DFT results

Within r²SCANh, Y2FeCrO6 in P21/c is found to have a computed electronic band gap of 2.91 eV.
CaPr2Te4 in P2/m was studied in hybrid DFT (HSE06) (remark: 4f levels left out), where its computed direct gap Eg^dir equals 1.07 eV and its computed Eg^SOC equals 0.80 eV.
the Zr3NiGe3 (001) surface in C2/m was studied in the study of adsorption in HSE06+D4 (starting from r²SCAN's structures), where its ΔE_O* (HSE06+D4) equals -1.27 eV.
Bi on S's site in Mg3HgS4 in P-43m was studied in the study of a defect (r²SCAN, along one configuration coordinate), where its defect emission linewidth (FWHM) at T = 300 K equals 0.40 eV and its defect electron-phonon coupling strength (Huang-Rhys S) equals 14.5.
MgHgCd2Se4 in I-42m was studied in r²SCAN+rVV10, where its V/N equals 27.9 Å³/atom.
Within DFT (PBEsol), Ti3IrN in Cmcm is found to have a theoretical density of 8.84 g/cc, a decomposition energy (negative if stable) of -13 meV per atom and a D(EF) of 0.44 per eV per atom.
Within DFT (r2SCAN), In2SiS4 in C2/m is found to have a computed electronic band gap of 0.09 eV.
The (130) surface of pre-perovskite PbTiO3 in I4/m was studied in DFT (r2SCAN), where its specific surface energy equals 0.50 J/m².